r²SCAN gives Y₄Ru₂Rh (R3̄m, No. 166) an intraband plasma frequency of 3.85 eV, a root-mean-square Fermi velocity of 4.51 ×10⁵ m/s, a bulk resistivity × electron mean free path of 15.8 ×10⁻¹⁶ Ω m², a minimum plasma frequency of 3.79 eV, a maximum plasma energy ħω_p of 3.96 eV and an electrical resistivity times electron mean free path (ρ·λ) for transport along the best axis of 14.2 ×10⁻¹⁶ Ω m².

r²SCAN gives K₅NaF₆ (C2/m, No. 12) a sodium electric field gradient (Vzz) of -0.129 ×10²¹ V/m², a ηQ(Na) of 0.43, an absolute value of the nuclear quadrupole coupling constant of sodium of 0.324 MHz and a highest zero-field quadrupole resonance frequency of the Na nuclei of 0.167 MHz.

r²SCAN predicts that LiHfPtIn (F-43m) has a valence-band separation Ev1 − Ev2 of 0.32 eV.

HSE06 predicts that KAuGeS3 (P21/c) has a theoretical direct band gap of 3.21 eV, a theoretical band gap in the presence of spin-orbit coupling of 3.02 eV and a theoretical lowest direct bandgap including spin-orbit interaction of 3.05 eV.

r²SCAN gives ScPd₆Ga (Cmmm, No. 65) an atomic volume of 15.2 Å³ per atom.

r²SCAN predicts that InGa₂Sn₂ (P4/mbm, No. 127) has an absolute value of the nuclear quadrupole coupling constant of gallium of 10.3 MHz, a highest zero-field quadrupole resonance frequency of the Ga nuclei of 5.21 MHz, a tin electric field gradient (Vzz) of 6.58 ×10²¹ V/m² and a ηQ(Sn) of 0.33.

r²SCAN+U gives tavorite-type LiMn(PO₄)F a convex hull distance ΔE_hull of 6 meV atom⁻¹ and a theoretical density of 3.39 g cm⁻³.

r²SCAN gives Hf₄ZrPd (P4/mmm, No. 123) a theoretical band gap in the presence of spin-orbit coupling of 0.00 eV.

r²SCAN gives SrCa₄InAl₅ (P6̄m2, No. 187) an absolute value of the nuclear quadrupole coupling constant of indium of 102 MHz and a highest zero-field quadrupole resonance frequency of the In nuclei of 16.9 MHz.

r²SCAN gives La₂RuGe₃ (Fmmm, No. 69) a ruthenium electric field gradient (Vzz) of 10.7 ×10²¹ V/m², a ηQ(Ru) of 0.18, an absolute value of the nuclear quadrupole coupling constant of ruthenium of 119 MHz and a highest zero-field quadrupole resonance frequency of the Ru nuclei of 35.4 MHz.

HSE06 gives CsTa(AsO4)2 (C2/m) a theoretical direct band gap of 4.91 eV, a theoretical band gap in the presence of spin-orbit coupling of 4.89 eV and a theoretical lowest direct bandgap including spin-orbit interaction of 4.89 eV.

r²SCAN+U gives CsCoVF₆ (P1̄, No. 2) a number of electrons in occupied 2p states per F atom of 5.7 and an occupied F 2p band center relative to the valence band maximum of -4.78 eV.